[SevenNet-l3i5 (machine-learned potential)] YZr2Al (space group P4/mmm): isotropic shear modulus μ (Hill approximation) = 24.90 GPa, VRH-averaged elastic modulus E = 66.98 GPa, single-crystal elastic constant C11 = 102.3 GPa, single-crystal elastic constant C12 = 73.06 GPa, single-crystal elastic constant C13 = 53.30 GPa, single-crystal elastic constant C33 = 91.18 GPa
[rVV10] ZnAlCl4 (space group P-1): isotropic shear modulus μ (Hill approximation) = 7.22 GPa, VRH-averaged elastic modulus E = 17.63 GPa, Γ-point frequency of the computational cell's topmost phonon branch = 519.8 cm⁻¹, ν_H = 0.222
[PET-OMat-S (machine-learned potential)] LaSc2Ni (space group P4/mmm): isotropic shear modulus μ (Hill approximation) = 23.79 GPa, VRH-averaged elastic modulus E = 61.59 GPa, single-crystal elastic constant C11 = 98.71 GPa, single-crystal elastic constant C12 = 36.13 GPa, single-crystal elastic constant C13 = 36.00 GPa, single-crystal elastic constant C33 = 54.73 GPa
[MACE-MPA-0+D3(BJ) (machine-learned potential)] ordered Sc0.25In0.25Al0.5N (space group P2/m): isotropic shear modulus μ (Hill approximation) = 139.7 GPa, VRH-averaged elastic modulus E = 347.3 GPa, ν_H = 0.243, v_L (polycrystal) = 8.615 km/s, isotropic aggregate V_S = 5.021 km/s, elastic Debye temperature θ_D = 767.0 K
[DFT (PBEsol)] YSc2Al3N6 (space group P3m1): isotropic shear modulus μ (Hill approximation) = 146.4 GPa, VRH-averaged elastic modulus E = 358.6 GPa, single-crystal elastic constant C11 = 413.0 GPa, single-crystal elastic constant C12 = 132.5 GPa, single-crystal elastic constant C13 = 91.55 GPa, single-crystal elastic constant C33 = 500.7 GPa
[DFT (PBEsol)] Y5ScWO12 (space group P1): isotropic shear modulus μ (Hill approximation) = 71.63 GPa, VRH-averaged elastic modulus E = 186.2 GPa, Γ-point frequency of the computational cell's topmost phonon branch = 793.5 cm⁻¹, formation energy referenced to the R-3 phases of Sc6WO12 and Y6WO12 = 4.599 meV atom⁻¹, ν_H = 0.300, v_L (polycrystal) = 6.551 km/s
[PET-OMat-S (machine-learned potential)] CaLa2Ir (space group R-3m): isotropic shear modulus μ (Hill approximation) = 10.46 GPa, VRH-averaged elastic modulus E = 27.22 GPa, single-crystal elastic constant C11 = 51.60 GPa, single-crystal elastic constant C12 = 17.88 GPa, single-crystal elastic constant C13 = 13.20 GPa, single-crystal elastic constant C33 = 26.55 GPa
[PET-OMat-S+D3(BJ) (machine-learned potential)] Rh2Bi2SeS (space group P21): isotropic shear modulus μ (Hill approximation) = 55.62 GPa, VRH-averaged elastic modulus E = 144.3 GPa, Γ-point frequency of the computational cell's topmost phonon branch = 294.3 cm⁻¹, formation energy referenced to the P213 phases of RhBiSe and RhBiS = 9.350 meV atom⁻¹, ν_H = 0.297, v_L (polycrystal) = 4.362 km/s
[PET-OMat-S (machine-learned potential)] NbNiSi (space group P63mc): isotropic shear modulus μ (Hill approximation) = 86.94 GPa, VRH-averaged elastic modulus E = 226.3 GPa, single-crystal elastic constant C11 = 300.9 GPa, single-crystal elastic constant C12 = 133.0 GPa, single-crystal elastic constant C13 = 146.1 GPa, single-crystal elastic constant C33 = 260.3 GPa
[PET-OMat-S (machine-learned potential)] NbV5N3 (space group Cm): isotropic shear modulus μ (Hill approximation) = 110.1 GPa, VRH-averaged elastic modulus E = 288.3 GPa, Γ-point frequency of the computational cell's topmost phonon branch = 660.8 cm⁻¹, formation energy referenced to the P-31m phases of Nb2N and V2N = 35.72 meV atom⁻¹, ν_H = 0.309, v_L (polycrystal) = 7.862 km/s
[MACE-MPA-0 (machine-learned potential)] Sc2FePd (space group P4/mmm): isotropic shear modulus μ (Hill approximation) = 47.80 GPa, VRH-averaged elastic modulus E = 125.6 GPa, single-crystal elastic constant C11 = 191.7 GPa, single-crystal elastic constant C12 = 75.01 GPa, single-crystal elastic constant C13 = 78.67 GPa, single-crystal elastic constant C33 = 166.7 GPa
[PET-OMAD-S (machine-learned potential)] Hf3VN4 (space group Pmm2): isotropic shear modulus μ (Hill approximation) = 139.2 GPa, VRH-averaged elastic modulus E = 355.0 GPa, ν_H = 0.275, v_L (polycrystal) = 5.988 km/s, isotropic aggregate V_S = 3.337 km/s, elastic Debye temperature θ_D = 502.6 K